{"formula": "Mg5AgIn", "sg": "P4/mmm", "xc": "GAM", "remark": "without LO-TO splitting", "highest-frequency Γ mode without LO–TO splitting [cm^-1]": 262}
{"formula": "ZrTa3O6", "sg": "R-3", "xc": "DFT (LDA)", "remark": "doubtful: it includes the strain energy of another functional's geometry", "ΔEf [eV/atom]": -3.11}
{"formula": "BeHgZn2S4", "sg": "R3m", "xc": "DFT-PBEsol", "ΘD (elastic) [K]": 306.6}
{"formula": "SnGeSSe", "sg": "Pm", "xc": "GLLB-SC", "electron effective mass [m₀]": 0.31}
{"formula": "C6H8Al2O4", "sg": "P-1", "case": "-1% uniaxial deformation along [001]", "xc": "HSE06+D3(BJ)", "remark": "doubtful", "harmonic mean of the directional hole effective masses [m₀]": 1.150}
{"formula": "Li2MgSnSe4", "sg": "I-4", "xc": "TASK", "remark": "doubtful", "electron effective mass [m₀]": 0.81}
{"formula": "Rb2CuNiCl6", "sg": "P-3m1", "xc": "revTPSS", "density of electronic states g(E) within roughly 0.2 eV on either side of the Fermi level [states/eV per atom]": 0.478, "spin polarisation near the Fermi level [%]": -97.22, "maximum spin magnetic moment on a single atom [Bohr magnetons]": 1.514}
{"formula": "CaPt2Au4", "sg": "I4/mmm", "case": "-2.4% uniaxial deformation along [110]", "xc": "DFT-r2SCAN", "mean atomic volume [Å³ per atom]": 18.4}